Computed values

Within DFT (r2SCAN), oxygen-site phosphorus in cubic In2O3 (relaxed off-site P, interstitial–vacancy-like configuration, defect charge +3) is found to have a distance from P to In (the 3rd nearest In among the neighbors of P and of its starting site) of 3.44 Å, a stretching force constant between P and In (the 3rd nearest In among the neighbors of P and of its starting site) of 0.6 eV/Å², a distance from P to In (the 4th nearest In among the neighbors of P and of its starting site) of 3.77 Å and a stretching force constant between P and In (the 4th nearest In among the neighbors of P and of its starting site) of 0.4 eV/Å².

Within HSE06 on r²SCAN geometries, an O atom (bonded to 1 Ga and 2 Zn at 1.82 to 1.91 Å) in non-crystalline Ga-Zn oxide of metal composition Ga:Zn = 1:5 (defect-free, melt-quenched sample 5) (remark: such values missed their lab check; a learned potential made the glass) is found to have a quadrupole coupling C_Q of ¹⁷O of 5.25 MHz.

An O atom (of a hydroxyl; neighbours In at 2.10 Å (which has 5 O), In at 2.20 Å (6 O); H at 1.008 Å; 1.01 Å from the defect) at interstitial H (charge +1; as a hydroxyl; nearest metals Zn at 2.5 Å, In at 2.6 Å, In at 2.7 Å, Zn at 2.9 Å and In at 3.1 Å) in amorphous 2:1:2 indium-gallium-zinc oxide (1 eV smearing, energy calibration from the experimental ZnO peak position) was studied in LAK with a full core hole on r²SCAN geometries (remark: not checked against measurements; a learned potential made the glass), where its peak cross-section of the O K-edge absorption (1st of 2 peaks) equals 0.74 Mb and its peak cross-section of the O K-edge absorption (2nd of 2 peaks) equals 1.11 Mb.

Within hybrid DFT (HSE06), Nb on Hf's site next to Sc on Hf's site in monoclinic HfO2 (P21/c) (charge +1, spin 1/2, about C1 symmetry, nucleus: Nb with 7 O at 1.88 to 2.28 Å, part of the defect, 4.27 Å from the atom with the most spin) is found to have a net spin on the atom (in its Voronoi cell) of -0.001 electrons and a net d spin on the atom (in its PAW sphere) of -0.001 electrons.